First-principles data

Compound & System & Method & Result \\
\hline
CF2 adsorbed on bare Ru(0001) & coverage 0.99 per nm², intact & r2SCAN+rVV10 & shortest F_ads–Ru_surf bond distance 2.38 angstrom; shortest C_ads–Ru_surf bond distance 2.06 angstrom; maximum change in C–F bond length upon adsorption 0.127 angstrom \\
adsorbed HF on clean RuO$_{2}$(110) & coverage 0.85 per nm², reacted: split into F (on Ru) and H (on O), 1 F-H bond opened & vdW-DF2 & shortest F_ads–Ru_surf bond distance 1.97 angstrom \\